[r²SCAN+rVV10] hydroxylated m-HfO2(-111) with 2.3 terminal and 2.3 bridging OH per nm², reaction OH* + HCOOH → O2CH* + H2O (surface group's replacement), cell area 1.31 nm²: product bond length r(Hf–O) for the newly formed bond = 2.22 Å